TaMoS₂Te₂ (space group #156) by DFT (LDA) => density of states N(E) averaged over approximately EF ± 0.2 eV 0.583 states/eV per atom
GeSi₅C₂ (space group #160), (0001)-plane biaxial strain: +1% by GFN1-xTB (tight binding) (remark: doubtful: it relaxed to a cell whose proportions differ from the given one's by over 8%) => density of states N(E) averaged over approximately EF ± 0.2 eV 0.056 states/eV per atom, E(ε) − E(0) 1.687 meV per atom, mean in-plane stress σ∥ (positive = tensile) 1.882 GPa
Cu by MS2 => density of states N(E) averaged over approximately EF ± 0.2 eV 0.292 states/eV per atom, average Fermi velocity 11.07 10⁵ m/s
LiLaSb₂ (lithium lanthanum antimonide) (space group #129), (001)-plane biaxial strain: -0.75% by DFT (PBE) (remark: doubtful) => density of states N(E) averaged over approximately EF ± 0.2 eV 0.196 states/eV per atom
AuIn intermetallic (space group #65), pressure: 3 GPa by DFT (PBE) => density of states N(E) averaged over approximately EF ± 0.2 eV 0.266 states/eV per atom, average Fermi velocity 13.12 10⁵ m/s
Ru3Ir2NiCu2 (space group C222) by DFT (PBEsol) => density of states N(E) averaged over approximately EF ± 0.2 eV 1.201 states/eV per atom
Sn₂C₅Si (space group #156) by DFT (r2SCAN) => density of states N(E) averaged over approximately EF ± 0.2 eV 0.220 states/eV per atom
Ga₂AlPSb₂ (space group #156), (0001)-plane biaxial strain: +1.5% by r2SCAN+rVV10 => density of states N(E) averaged over approximately EF ± 0.2 eV 0.035 states/eV per atom
LaGa2 (space group P6/mmm), on the lattice of YGa2 by DFT (PBE) => density of states N(E) averaged over approximately EF ± 0.2 eV 0.626 states/eV per atom, average Fermi velocity 4.183 10⁵ m/s
HfTi₂NbN₄ (hafnium titanium niobium nitride) (space group #25) by DFT (PBEsol) => density of states N(E) averaged over approximately EF ± 0.2 eV 0.382 states/eV per atom
ZrRuN₂ (zirconium ruthenium nitride) (space group #187), cell parameters taken from ZrTiN₂ by DFT (PBE) => density of states N(E) averaged over approximately EF ± 0.2 eV 0.700 states/eV per atom, Drude plasma energy ħω_p averaged over directions 3.668 eV, basal-plane Drude plasma energy ħω_p 4.320 eV, ħω_p,c 1.742 eV, ⟨ρλ⟩ (orientational average) 11.61 10⁻¹⁶ Ω m², basal-plane ρλ 8.580 10⁻¹⁶ Ω m²
CsCl-type LuAg by DFT (PBE) => density of states N(E) averaged over approximately EF ± 0.2 eV 0.551 states/eV per atom, average Fermi velocity 6.173 10⁵ m/s, polycrystalline shear modulus in the Voigt-Reuss-Hill approximation 31.34 GPa, polycrystalline Young's modulus (Hill) 82.36 GPa, elastic modulus C11 103.6 GPa, elastic modulus C12 58.87 GPa